First-principles data

| Crystal | Space group | Case | Method | Remark | Atomic volume [Å^3/atom] |
|---|---|---|---|---|---|
| Cu<sub>2</sub>Se<sub>2</sub>SnTe<sub>2</sub>Zn | #1 | P1 ordering, 50% unlike pairs | GGA-PBEsol | - | 25.3 |
| AlGaS2Te | Imm2 | - | GGA-PBEsol | - | 25.0 |
| CaNb<sub>2</sub>O<sub>5</sub> | #59 | - | r²SCAN | - | 13.7 |
| Rb2N2F | C2/m | - | AM05 | - | 21.3 |
| ordered AlAs<sub>0.4</sub>Sb<sub>0.6</sub> | #166 | +1% strain applied along the [0001] axis | GGA-PBEsol | - | 21.1 |
| AgBaIn<sub>6</sub> | #123 | - | r²SCAN | - | 27.8 |
| Co<sub>2</sub>V | #71 | - | GGA-PBEsol | - | 10.9 |
| ordered Hg<sub>0.5</sub>Zn<sub>0.5</sub>Se<sub>0.5</sub>Te<sub>0.5</sub> | #31 | +1% strain applied along the [100] axis | PET-OMAD-S (machine-learned potential) | - | 28.0 |
| Fe<sub>2</sub>Nb | #227 | NM calculation | GGA-PBEsol | - | 12.3 |
| ordered Zr<sub>0.75</sub>Ti<sub>0.25</sub>Te<sub>2</sub> | #166 | P = 1 GPa | rev-vdW-DF2 | - | 29.2 |
| ZrPd2Cu | I4/mmm | -1.5% biaxial strain in the (110) plane | EAM (force field) | doubtful: it relaxed to a cell whose proportions differ from the given one's by over 8% | 15.8 |
| CaPb4S5 | I4/m | - | HSE | - | 26.0 |
| ordered La<sub>4</sub>BiTe<sub>2</sub>Se<sub>0.5</sub>S<sub>0.5</sub> | #12 | - | HSE | - | 32.6 |
| GeIr<sub>3</sub>La<sub>4</sub> | #25 | P = 1.5 GPa | GGA-PBEsol | - | 23.5 |
| Pb<sub>3</sub>S<sub>4</sub>Sn | #15 | - | r²SCAN | - | 26.1 |
| CGe13Si2 | P3m1 | -1% biaxial strain in the (0001) plane | GGA-PBEsol | - | 20.8 |